r2SCAN run on Cs2In2As3 in C2/m finished: formation energy = -0.50 eV/atom
LDA run on Ti3ON in R-3, compare: mixture finished: DFT-LDA atomic volume = 10.60 Å^3/atom, E_form calculated within the LDA = -2.145 eV/atom
r2SCAN run on Hg1 O3 Ta1 in P-4c2 finished: total magnetic moment per atom = 0.00 Bohr magnetons per atom
r2SCAN+rVV10, from the optical spectrum run on Bi1 Na2 Sn1 in P4/mmm finished: plasma frequency of the conduction electrons = 7.55 eV